(OH + H)/Si₀.₅Ge₀.₅(100) (Si–OH and Ge–H on each dimer, alternate sides of the row), surface Si atom (bonded to O, Si and Ge, and to C of the adsorbate; 1.4 Å below the adsorbate-free surface's top heavy atom) beside reacted ZnEt2 (split into C2H5Zn (on Ge and O) and C2H5 (on Si)), coverage 0.82 per nm² by HSE06 ΔSCF on r²SCAN+rVV10 geometries (remark: its lab check passed, but had no case like this; one random arrangement of the alloy; other products may be lower) → core-level Si 2p3/2 binding energy (from the vacuum level of the adsorbate-free surface, calibrated to one measured line) 104.89 eV, core-level Si 2p3/2 binding-energy shift (relative to the substrate's own line) 1.15 eV
dried amorphous SiO₂ substrate with exposed, strained silicon sites and 1.4 × 10¹⁴ free OH groups per cm², Si atom (bonded to 2 H and 2 N) of intact adsorbed SiH2(NHtBu)2, coverage 0.69 per nm² by PBEsol ΔSCF on r²SCAN+rVV10 geometries (remark: its lab check passed, but had no case like this; one small patch, and a learned potential made the glass; the surface is metastable, as it has a lower form) → core-level Si 2p3/2 binding energy (from the vacuum level of the adsorbate-free surface, calibrated to one measured line) 107.69 eV, core-level Si 2p3/2 binding-energy shift (relative to the substrate's own line) -0.88 eV
amorphous HfO₂ with a surface OH density of 6.7 nm⁻², Si atom (bonded to 3 H and N) of intact adsorbed SiH3(NMe2), coverage 0.84 per nm² by PBEsol ΔSCF on r²SCAN+rVV10 geometries (remark: its lab check passed, but had no case like this; one small patch, and a learned potential made the glass) → core-level Si 2p3/2 binding energy (from the vacuum level of the adsorbate-free surface, calibrated to one measured line) 105.82 eV
clean C54-TiSi₂(001), surface Si atom (bonded to 3 Si and 4 Ti, and to O of the adsorbate; level with the adsorbate-free surface's top heavy atom) beside intact adsorbed SO2, coverage 0.64 per nm² by RPBE ΔSCF on r²SCAN+rVV10 geometries (remark: its lab check passed, but had no case like this; the thin slab distorts; the surface is metastable, as it has a lower form; at best metastable, as a reacted form is lower) → core-level Si 2p3/2 binding energy (from the Fermi level, calibrated to one measured line) 99.84 eV, core-level Si 2p3/2 binding-energy shift (relative to the substrate's own line) 0.76 eV
clean (010)-oriented NiSi surface (Pnma convention, b shorter than a and c), Si atom (bonded to 2 Cl, and to 2 Si of the surface) of intact adsorbed SiCl2, coverage 0.89 per nm² by PBEsol ΔSCF on r²SCAN+rVV10 geometries (remark: its lab check passed, but had no case like this; the thin slab distorts; the surface is metastable, as it has a lower form; at best metastable, as a reacted form is lower) → core-level Si 2p3/2 binding energy (from the Fermi level, calibrated to one measured line) 100.76 eV, core-level Si 2p3/2 binding-energy shift (relative to the substrate's own line) 0.99 eV
(111) face of silicon whose topmost atoms each carry a single chlorine atom, surface Si atom (bonded to 3 Si, and to F of the adsorbate; 5.4 Å below the adsorbate-free surface's top heavy atom) beside reacted XeF2 (split into Xe (with no bond to the surface) and 2 × F (on Si)), coverage 0.87 per nm² by PBEsol ΔSCF on r²SCAN+rVV10 geometries (remark: its lab check passed, but had no case like this; other products may be lower) → core-level Si 2p3/2 binding energy (from the vacuum level of the adsorbate-free surface, calibrated to one measured line) 106.18 eV, core-level Si 2p3/2 binding-energy shift (relative to the substrate's own line) 1.04 eV
F-covered AlN(0001) (3 F per 4 topmost Al), Si atom (bonded to 4 Cl, and to F of the surface) of intact adsorbed SiCl4, coverage 1.00 per nm² by HSE06 ΔSCF on r²SCAN+rVV10 geometries (remark: its lab check passed, but had no case like this; the slab has an unscreened polarization field; the slab's own field lowers the top's lines by roughly 0.55 eV against the substrate's; at best metastable, as a reacted form is lower; a bond of the surface opens) → core-level Si 2p3/2 binding energy (from the vacuum level of the adsorbate-free surface, calibrated to one measured line) 111.29 eV
β-Si3N4(10-10) with 4.5 NH2 and 4.5 NH per nm², surface Si atom (bonded to 3 N, and to O of the adsorbate; 1.8 Å below the adsorbate-free surface's top heavy atom) beside the adsorbed product of the step NH2* + HCOOH → O2CH* + NH3, coverage 0.76 per nm² by r²SCAN ΔSCF on r²SCAN+rVV10 geometries (remark: its lab check passed, but had no case like this; the product may have lower forms) → core-level Si 2p3/2 binding energy (from the vacuum level of the adsorbate-free surface, calibrated to one measured line) 106.27 eV, core-level Si 2p3/2 binding-energy shift (relative to the substrate's own line) 0.70 eV, initial-state part of the Si 2p3/2 shift (relative to the substrate's own line) 0.59 eV, final-state (screening) part of the Si 2p3/2 shift (relative to the substrate's own line) 0.11 eV
clean CoSi₂(111) with the surface stacking sequence Si/Co/Si, surface Si atom (bonded to 3 Co and 3 Si, and to W of the adsorbate; level with the adsorbate-free surface's top heavy atom) beside reacted WCl6 (split into Cl5W (on Co and Si) and Cl (on Si)), coverage 0.91 per nm² by RPBE ΔSCF on r²SCAN+rVV10 geometries (remark: its lab check passed, but had no case like this; other products may be lower) → core-level Si 2p3/2 binding energy (from the Fermi level, calibrated to one measured line) 98.84 eV, core-level Si 2p3/2 binding-energy shift (relative to the substrate's own line) -0.66 eV
clean InP(110), Si atom (in Cl5Si2; bonded to 3 Cl and Si) of reacted Si2Cl6 (split into Cl5Si2 (on P) and Cl (on In)), coverage 0.68 per nm² by PBEsol ΔSCF on r²SCAN+rVV10 geometries (remark: its lab check passed, but had no case like this; other products may be lower) → core-level Si 2p3/2 binding energy (from the vacuum level of the adsorbate-free surface, calibrated to one measured line) 107.72 eV
bare (112̄0) face of 4H-SiC, Si atom (in ClH2Si; bonded to 2 H and Cl, and to C of the surface) of reacted SiH2Cl2 (split into ClH2Si (on C and Si) and Cl (on Si)), coverage 0.93 per nm² by PBEsol ΔSCF on r²SCAN+rVV10 geometries (remark: its lab check passed, but had no case like this; other products may be lower) → core-level Si 2p3/2 binding energy (from the vacuum level of the adsorbate-free surface, calibrated to one measured line) 107.08 eV, core-level Si 2p3/2 binding-energy shift (relative to the substrate's own line) 1.51 eV
clean TiN(100), Si atom (in I3Si; bonded to 3 I, and to Ti of the surface) of reacted SiI4 (split into I3Si (on Ti) and I (on Ti)), coverage 0.86 per nm² by RPBE ΔSCF on r²SCAN+rVV10 geometries (remark: its lab check passed, but had no case like this; other products may be lower) → core-level Si 2p3/2 binding energy (from the Fermi level, calibrated to one measured line) 100.96 eV